Simulation summary

compound & space group & case & method & remark & result & lab value \\
\hline
Nb₂Cr₂CN & P4mm & uniaxial strain ε = -1.5% along [100] & DFT (LDA) & - & V/N 10.9 A^3/atom & - \\
MnAl₃ & Pm3̄m & - & PET-OMat-S (machine-learned potential) & - & Voigt–Reuss–Hill shear modulus 60.52 GPa; modulus of elasticity (Hill average) 152.4 GPa; C11 174.2 GPa; C12 71.32 GPa; C44 67.45 GPa; VRH Poisson's ratio 0.259 & - \\
KNa₅NiO₄ & Cc & - & DFT (r2SCAN) & - & net magnetic moment μ 0.18 Bohr magnetons per atom & - \\
HfFe₂ & Fd3̄m & - & PET-OMat-S (machine-learned potential) & - & enthalpy of formation -0.32 eV/atom & - \\
HfMoCo₂Si₂ & Pmc2₁ & - & DFT-PBE & - & longest Si–X distance (X = first-shell neighbor) 2.713 angstrom & - \\
Cd₆S₃SeTe₂ & P3m1 & uniaxial strain ε = -0.75% along [112̄0] & PET-OMAD-S (machine-learned potential) & - & total energy per atom referenced to zero strain 0.205 meV per atom; uniaxial normal stress (compression negative) -0.309 GPa & - \\
Ba2TiSnO6 & Fm-3m & - & rigid-ion Morse (force field) & - & B0 159 GPa & - \\
double perovskite La₂MnIrO₆ & - & - & DFT (r2SCAN) & - & net magnetic moment μ 0.40 Bohr magnetons per atom & - \\
Ge₂InSbTe₅ & P3m1 & uniaxial strain ε = +3% along [11̄00] & rVV10 & - & V/N 31.8 A^3/atom & - \\
Mg5Zn2O7 & C2/m & +4.5% uniaxial strain along [010], other dimensions held & r2SCAN+D4 & - & average electronic part of the relative permittivity 3.482; direction-averaged n(0) 1.866 & - \\
Al₈BC₅ & R3̄m & - & DFT-PBEsol & - & a-axis lattice constant 3.366 angstrom; cell length c 50.57 angstrom; crystal density 2.879 g/cc; mean NN distance 1.985 angstrom & - \\
In3Ga3WO12 & R3 & - & HSE06@PBE & - & computed band-gap energy 3.75 eV & - \\
spinel CdCr₂S₄ & - & +0.75% (001) biaxial strain & PET-OMat-S (machine-learned potential) & - & total energy per atom referenced to zero strain 0.483 meV per atom; mean biaxial stress (tension positive) 0.557 GPa & - \\
perovskite KNiF₃ & - & (001) in-plane biaxial strain of +1.5%, no out-of-plane cell relaxation & DFT (r2SCAN) & not the ground state; without LO-TO splitting & highest optical phonon frequency at Γ 437 1/cm & unstrained KNiF3 (cubic perovskite, Pm-3m): highest zone-centre phonon 446 cm⁻¹ (infrared-active stretching mode, infrared spectroscopy) \\
LuReNiAl & F-43m & +2.4% biaxial strain in the (001) plane & DFT-PBEsol & - & V/N 15.7 A^3/atom & - \\
RuO4 & C2/c & at 6 GPa & HSE06@PBE & - & computed band-gap energy 3.34 eV & - \\
Cd₂Zn₂S₃Se & Cm & - & Stillinger-Weber (force field) & without LO-TO splitting & highest optical phonon frequency at Γ 432 1/cm & - \\
Sc₂AlN₃ & Immm & -1.5% (001) biaxial strain & DFT-PBEsol & doubtful: the gap is so narrow that the bands may be inverted & electron effective mass 0.29 m₀ & - \\
Pb₃Hf₂NbO₉ & P4/mmm & - & SevenNet-l3i5 (machine-learned potential) & - & V/N 14.2 A^3/atom & - \\
TiIn & R3̄m & - & DFT (r2SCAN) & - & DOS near EF (about ±0.2 eV) 1.010 states/eV per atom; mean carrier speed at the Fermi energy 2.990 10⁵ m/s & - \\
rock-salt CsCl & - & - & DFT-PBEsol & doubtful & harmonic average of the effective mass of holes over crystal directions 1.801 m₀ & - \\
Ti₂N₂S & Cmc2₁ & - & SevenNet-l3i5+D3(BJ) (machine-learned potential) & - & Voigt–Reuss–Hill shear modulus 16.43 GPa; modulus of elasticity (Hill average) 43.15 GPa; VRH Poisson's ratio 0.313; polycrystalline longitudinal sound velocity 4.442 km s⁻¹; transverse elastic wave velocity in the polycrystal 2.316 km s⁻¹; Debye characteristic temperature from elastic data 300.6 K & - \\
Sn₃SiO₈ & Cmmm & - & GLLB-SC & - & harmonic average of the effective mass of holes over crystal directions 1.509 m₀ & - \\
NbGe & F-43m & - & DFT (r2SCAN) & - & DOS near EF (about ±0.2 eV) 0.974 states/eV per atom; mean carrier speed at the Fermi energy 3.287 10⁵ m/s & - \\